- reaction SiI* → I* + Si* on Si-terminated hexagonal MoSi2(10-11): harmonic transition-state theory on optB88-vdW//rev-vdW-DF2 (remark: the same calculation in rev-vdW-DF2 missed its lab check on barriers; the barrier may be too low, as DFT didn't follow the whole path) base-10 logarithm of the forward reaction rate constant in s⁻¹ at 200 °C 8.3, base-10 logarithm of the forward reaction rate constant in s⁻¹ at 300 °C 9.1, base-10 logarithm of the forward reaction rate constant in s⁻¹ at 400 °C 9.6
- reaction Zn(N(CH3)2)(C2H5)* → Zn(N(CH3)2)* + C2H5* on W(110): harmonic transition-state theory on optB88-vdW//rev-vdW-DF2 (remark: the same calculation in rev-vdW-DF2 missed its lab check on barriers) base-10 logarithm of the forward reaction rate constant in s⁻¹ at 200 °C 7.8, base-10 logarithm of the forward reaction rate constant in s⁻¹ at 300 °C 8.4, base-10 logarithm of the forward reaction rate constant in s⁻¹ at 400 °C 8.8, log10 of the reverse rate coefficient in s⁻¹ per surface site at 300 °C, for unit coverages of the reacting species 4.4, log10 of the reactive sticking coefficient at 300 °C 0.0